r²SCAN+rVV10 predicts that the reaction P=O + NH3 → P(NH2)-OH of one molecule with one P=O bond in phosphosilicate glass with one P to eight Si (modelled as Si32P4O74) (at one 1.45 Å bond picked for a low transition state, with the attacked P bonded to 4 O, and the double bond's O to 1 P) (remark: barely checked against measurements; the glass is a bond-switching model; probably about 0.2 eV too low, to judge by coupled cluster on molecules) has an ETS (vs. free gas + empty glass) of 1.10 eV.
r²SCAN+rVV10 gives wurtzite Ga0.75Sc0.25N with B on 2.08% of the cation sites (stress-free, one quasi-random Ga35Sc12BN48 cell) (remark: not checked against measurements) a static dielectric constant in the c-plane, strain-clamped of 10.52 and a static k value along c at fixed strain of 12.75.
DFT-HSE06 gives the (Hᵢ–F_O) defect complex in ordered Hf₀.₅Zr₀.₅O₂ (#7) (polar orthorhombic phase, Hf and Zr in alternate (001) planes, charge -1, spin 1/2, on the O site with 1 Hf and 2 Zr at a mean 2.11 Å, about C1 symmetry, nucleus: Zr with 1 H at 2.04 Å, 6 O at 2.06 to 2.55 Å and 1 F at 2.50 Å, 3.51 Å from the atom with the most spin) (remark: not checked against measurements; this charge is never the stable one) a ⁹¹Zr quadrupole coupling constant CQ of 32.1 MHz and an EFG asymmetry (Vxx − Vyy)/Vzz of 0.69.
transition-state theory on r²SCAN+rVV10 gives the reaction O-H* + HfCp2Cl2 → O-Hf(C5H5)Cl2* + CpH (HfCp2Cl2 = dichlorobis(cyclopentadienyl)hafnium) at a full inhibitor layer of aniline (bound by aniline + OH* → C6H6N* + H2O; 4.2 per nm²) on a-HfO₂ with a surface OH coverage of 6.7 per nm² (surface cell area 1.19 nm², p = 10 Pa) (remark: not checked against measurements; from a constrained structure, not a true saddle; one patch of a glass that a learned potential made; with estimated vibrations) a lg(A/s⁻¹) for the forward reaction of the adsorbed reactant, T = 250 °C of 11.6 and a log k (base 10, k in s⁻¹) for the surface reaction from the adsorbed state at 250 °C of -42.7.
scalar-relativistic r²SCAN gives the neon–hafnium neutral-atom pair in isolation (spin-polarized (unrestricted), lowest state found) (remark: spin-contaminated, so the true ground state's may differ) a number of unpaired electrons (nα − nβ) at r = 0.9 Å of 0.00, a number of unpaired electrons (nα − nβ) at r = 1 Å of 0.00, a number of unpaired electrons (nα − nβ) at r = 1.1 Å of 0.00, a number of unpaired electrons (nα − nβ) at r = 1.2 Å of 0.00, a number of unpaired electrons (nα − nβ) at r = 1.3 Å of 0.00 and a number of unpaired electrons (nα − nβ) at r = 1.4 Å of 0.00.
rev-vdW-DF2 predicts that the band of the bend of OH bonded to three Zn (the higher in wavenumber of 2 such; 4 modes per cell) at the reacting site before the step O-H* + MoO2Cl2 → O-MoO2Cl* + HCl on hydroxylated w-ZnO(0001) with a bridging OH density of 5.6 nm⁻² (in-plane cell area of 1.1 nm²) (remark: such values missed their lab check in r2SCAN+rVV10; the slab has an unscreened polarization field) has an intensity-weighted average harmonic wavenumber of 582 cm^-1.
HSE06 on r²SCAN geometries predicts that an In atom (bonded to 5 O; 2.74 Å from the defect) at interstitial H (charge -1; as a hydroxyl; nearest metals Ga at 2.4 Å, Zn at 2.7 Å, In at 2.7 Å, In at 2.9 Å and Ga at 2.9 Å) in amorphous InGaZnO4 of low density (4.75 g/cm³) (remark: such values missed their lab check, which had only other elements; a learned potential made the glass; it may ionize in a larger cell; metals trap two of the electrons, and in HSE06 such forms are almost never as stable as charge +1) has a nuclear quadrupole interaction constant C_Q(¹¹⁵In) of 311 MHz.
rev-vdW-DF2 gives Sc(CH3NC(CH3)NCH2)(Me-amd) adsorbed on Al/Sc-terminated Al3Sc(111) (Me-amd: N,N'-dimethylacetamidinate) (remark: this method missed its lab check) a ΔE_form (ref. Sc(s), CH₄(g), NH₃(g), H₂(g)) of 4.72 eV.
r²SCAN+rVV10 gives a lone molybdenum adatom on a pseudomorphic Pt monolayer film on W(110) (remark: this method missed its lab check on metal adatoms; functionals disagree on its spin; the added element's arrangement is assumed) an energy change on adsorbing an isolated atom on the surface (negative if bound) of -3.335 eV.
B2GP-PLYP-D3(BJ)//ωB97X-D3(BJ) predicts that the formation of the Zr(OH)⁺/OH⁻ ion pair in electron collisions with free Zr(OH)₂ molecules (remark: not checked against measurements; a ground state's spin is unsure) has a reaction threshold energy from thermochemistry at 0 K of 9.86 eV.
LAK on r²SCAN geometries gives an O atom (bonded to 3 Ga; 3.77 Å from the defect) at interstitial H (charge -1; as H on metal; nearest metals In at 1.9 Å, In at 1.9 Å, Ga at 2.7 Å, Ga at 2.8 Å and Ga at 3.3 Å) in amorphous indium-gallium oxide (1:2 In:Ga) (remark: such values missed their lab check; a learned potential made the glass; usually not the lowest form at this charge) a ¹⁷O QCC (C_Q) of 4.48 MHz.
ωB97M(2)//PBE0-D3(BJ) gives the gas-phase reaction Ru(tmm)(CO)3 → Ru(CO)3 + tmm (tmm: trimethylenemethane) (remark: not checked against measurements; far from the other functionals; a species has a lower, rearranged form) a ΔrH(298 K) of 479.8 kJ mol⁻¹.
PBEsol ΔSCF on r²SCAN+rVV10 geometries predicts that an N atom (bonded to N, and to Ru of the surface) of intact adsorbed N2O on bare RuAl(110) (coverage 1.00 per nm²) (remark: not checked against measurements; at best metastable, as a reacted form is lower) has a N 1s binding energy shift relative to N bonded to N in gas-phase N₂O, after adding the work function of the adsorbate-free surface of -5.84 eV.
HISS predicts that near-interface regular Zn–O bond, a-HfO₂ on a-InGaZn₄O₇ (0.2 Å into the amorphous HfO2 from interface 1, total charge 0, reaction: among the atoms of Zn-O + H2O, a step that breaks O-Hf and O-H and forms Ga-O, Zn-O, Zn-O, O-Hf and O-H) (remark: one path at one site in one model; a more direct path may be much lower; an end point may not be fully relaxed; not checked against measurements) has a forward energy barrier of 0.87 eV.
transition-state theory on rev-vdW-DF2//r²SCAN+rVV10 gives the reaction O-H* + Ru(tmm)(CO)3 → O-Ru(CO)3(tmm·H)* (Ru(tmm)(CO)3 = tricarbonyl(trimethylenemethane)ruthenium) at a full inhibitor layer of butylphosphonic acid (bound by BuPO3H2 + OH* → PC4H10O3* + H2O; 3.4 per nm²) on amorphous TiO2 with 4.1 OH per nm² (1.46 nm² cell, gas at 10 Pa) (remark: not checked against measurements; from a constrained structure, not a true saddle; one patch of a glass that a learned potential made; with estimated vibrations) a log k (base 10, k in s⁻¹) for the surface reaction from the adsorbed state at 250 °C of -44.8.
ωB97M(2)//PBE0-D3(BJ) gives the gas-phase reaction Al(N(CH3)2)2(iPr-amd) → Al(N(CH3)2)(iPr-amd) + N(CH3)2 (iPr-amd: N,N'-diisopropylacetamidinate) (remark: not checked against measurements) a ΔrH(298 K) of 399.5 kJ mol⁻¹.